DFT results

orthorhombic Tl2InBr3 (space group Cmmm) by WC → hole conductivity effective mass (directional harmonic mean) 0.308 m_0
tetragonal CaPbTi2O6 (space group P4mm) by DFT (PBE) → hole conductivity effective mass (directional harmonic mean) 0.538 m_0
MgZn5O6 (space group C222), +1.5% uniaxial strain along [001] by r²SCAN+rVV10 → hole conductivity effective mass (directional harmonic mean) 0.642 m_0
monoclinic GeCSi2O8 (space group C2) by DFT (PBE) → hole conductivity effective mass (directional harmonic mean) 2.753 m_0
tetragonal CaSnHf2O6 (space group P4/mmm) by DFT (PBEsol) (remark: doubtful) → hole conductivity effective mass (directional harmonic mean) 1.517 m_0
ZrGeSiO6 (space group P2), at 10 GPa by DFT (PBE) (remark: doubtful) → hole conductivity effective mass (directional harmonic mean) 2.946 m_0
TiSn3S8, free-standing 2D crystal, on the lattice of ZrSn3S8 by WC → hole conductivity effective mass (directional harmonic mean) 0.327 m_0
monoclinic W4Se7S (space group Cm), +0.75% shear strain between [001] and [010] by GFN1-xTB (tight binding) → hole conductivity effective mass (directional harmonic mean) 1.157 m_0
monoclinic TaVO5 (space group P21/m), -0.5% uniaxial strain along [100] by DFT (PBE) → hole conductivity effective mass (directional harmonic mean) 2.482 m_0
trigonal In3GaSe4 (space group P3m1), -1% biaxial strain in the (0001) plane by r²SCAN+D4 → hole conductivity effective mass (directional harmonic mean) 0.240 m_0
rhombohedral Zn2STe (space group R3m), +1.6% biaxial strain in the (0001) plane, other dimensions held by DFT (PBEsol) (remark: doubtful: the gap is so narrow that the bands may be inverted) → hole conductivity effective mass (directional harmonic mean) 0.181 m_0
orthorhombic GaAl3As3Sb (space group Ima2) by PBE+D3(BJ) → hole conductivity effective mass (directional harmonic mean) 0.190 m_0
monoclinic Sn5MgO6 (space group Pm) by PBE+D3(BJ) → hole conductivity effective mass (directional harmonic mean) 0.995 m_0
orthorhombic Rb2S3 (space group Cmc21), +1% biaxial strain in the (100) plane by DFT (PBE) → hole conductivity effective mass (directional harmonic mean) 3.417 m_0, elastic strain energy 0.410 meV/atom, avg. in-plane stress (+ = tension) 0.209 GPa
CaBaZr2O6 (space group Amm2) by DFT (PBE) (remark: doubtful) → hole conductivity effective mass (directional harmonic mean) 2.215 m_0
trigonal Ba3SrTa2O9 (space group P-3m1), +0.8% biaxial strain in the (11-20) plane by r2SCAN meta-GGA (remark: doubtful) → hole conductivity effective mass (directional harmonic mean) 1.831 m_0
orthorhombic PbSnSSe (space group Amm2) by rev-vdW-DF2 → hole conductivity effective mass (directional harmonic mean) 0.143 m_0
Na2PdBr3Cl (space group Amm2) by DFT (PBEsol) (remark: doubtful) → hole conductivity effective mass (directional harmonic mean) 1.976 m_0
HfZr2TiO8 (space group C222), -1% biaxial strain in the (001) plane by DFT-LDA (remark: doubtful) → hole conductivity effective mass (directional harmonic mean) 2.514 m_0
tetragonal MgCdSn2O4 (space group P4mm) by r²SCAN+rVV10 → hole conductivity effective mass (directional harmonic mean) 0.619 m_0
triclinic SnSeS (space group P1), +1% biaxial strain in the (001) plane, other dimensions held by PBE+D3(BJ) → hole conductivity effective mass (directional harmonic mean) 0.537 m_0, elastic strain energy 2.012 meV/atom, avg. in-plane stress (+ = tension) 1.365 GPa
orthorhombic Al3GaSb2As2 (space group Cmm2), +1.2% biaxial strain in the (001) plane by SCAN → hole conductivity effective mass (directional harmonic mean) 0.180 m_0
monoclinic Y2O3 (space group P21/m) by DFT (PBEsol) → hole conductivity effective mass (directional harmonic mean) 1.167 m_0
LuScTaNbO8 (space group P2), +4.5% biaxial strain in the (010) plane by DFT (PBEsol) → hole conductivity effective mass (directional harmonic mean) 1.880 m_0, elastic strain energy 44.63 meV/atom, avg. in-plane stress (+ = tension) 13.08 GPa
rhombohedral InAlGa2O6 (space group R3) by DFT (PBE) (remark: doubtful) → hole conductivity effective mass (directional harmonic mean) 1.681 m_0
monoclinic Sn3Si5 (space group C2/c), on the lattice of Ge3Si5 by PW91 (remark: doubtful: the gap is so narrow that the bands may be inverted) → hole conductivity effective mass (directional harmonic mean) 0.186 m_0
monoclinic W2Mo2STe7 (space group Cm) by DFT (PBE) → hole conductivity effective mass (directional harmonic mean) 2.409 m_0
monoclinic Cd2SnZnO4 (space group Pm), -2.4% biaxial strain in the (001) plane by PBE+D3(BJ) (remark: doubtful: the gap is so narrow that the bands may be inverted) → hole conductivity effective mass (directional harmonic mean) 0.559 m_0
rhombohedral Ga4TeSe2S (space group R3m) by r²SCAN+D4 → hole conductivity effective mass (directional harmonic mean) 0.311 m_0
tetragonal ZrWO5 (space group I4mm) by DFT (PBE) (remark: doubtful) → hole conductivity effective mass (directional harmonic mean) 1.629 m_0
PbBi2Sb2Te7 (space group P3m1) by GLLB-SC → hole conductivity effective mass (directional harmonic mean) 0.086 m_0
cubic Mg3CdO4 (space group Pm-3m), -2% biaxial strain in the (001) plane by DFT (PBEsol) (remark: doubtful) → hole conductivity effective mass (directional harmonic mean) 0.674 m_0